Sr₄Ta₃NbO₁₄ (Amm2, No. 38) by SevenNet-l3i5 (machine-learned potential) => volume 14.5 Å³/atom
NaSr3PbB3N6 (R-3m) by r2SCAN => volume 15.3 Å³/atom